First-principles data

| Crystal | Symmetry | Theory | Result |
|---|---|---|---|
| Y3RhPt2In2Ge | Amm2, No. 38 | r2SCAN meta-GGA | density of states at the Fermi level 0.57 per eV per atom |
| Mg4Pd5Sb4 | R3m | r2SCAN meta-GGA | average volume per atom 19.7 A^3/atom |
| CrNi6Ag | P4/mmm, No. 123 | r2SCAN meta-GGA | volume magnetization μ0M 0.29 T; electron spin polarisation at εF -53 % |
| CeNi4Al | Cmmm, No. 65 | r2SCAN meta-GGA | average volume per atom 14.0 A^3/atom |
| Ba2Al3O6F | P-1, No. 2 | r2SCAN meta-GGA | number of electrons in occupied 5p states per Ba atom 5.9; Ba 5p-band center vs. VBM (occupied states) -9.94 eV; number of electrons in occupied 3p states per Al atom 0.7; Al 3p-band center vs. VBM (occupied states) -2.69 eV; number of electrons in occupied 2p states per O atom 5.3; O 2p-band center vs. VBM (occupied states) -1.67 eV |
| MnAu4Al2 | I4/mmm, No. 139 | r2SCAN meta-GGA | magnitude of the Mn spin magnetic moment with spin-orbit coupling 4.05 Bohr magnetons |
| NaVO2(IO3)2·H2O | P21, No. 4 | r2SCAN+rVV10 | band gap pressure coefficient -52.3 meV/GPa; computed band gap volume deformation potential 1.69 eV; computed direct-gap volume deformation potential aV 1.20 eV; incompressibility K 32.3 GPa |
| Y2ScZr | P4mm | r2SCAN meta-GGA | formation enthalpy 0.12 eV per atom |
| PuZnPN | R-3m | r2SCAN meta-GGA | real part ε1 of the complex permittivity for 633 nm light 4.9; absorptive part ε2 of the complex permittivity for 633 nm light 7.5 |
| Sr2NiO3Cl | P4/nmm, No. 129 | r2SCAN+U | shortest Ni–O bond length 1.91 Å; shortest Sr–O bond length 2.45 Å; shortest Sr–Cl bond length 2.98 Å |
| MoIrP | Pnma, No. 62 | r2SCAN meta-GGA | average QTAIM atomic volume of Mo 13.3 Å^3; average QTAIM atomic volume of Ir 16.2 Å^3; average QTAIM atomic volume of P 12.0 Å^3 |
| Cu6ScO8 | Fm-3m, No. 225 | r2SCAN meta-GGA | interband contribution to ε2 at 0.5 eV 12; interband contribution to ε2 at 0.75 eV 6.5; interband contribution to ε2 at 1 eV 9.2; interband contribution to ε2 at 1.25 eV 8.2; interband contribution to ε2 at 1.5 eV 6.7; interband contribution to ε2 at 2 eV 3.2 |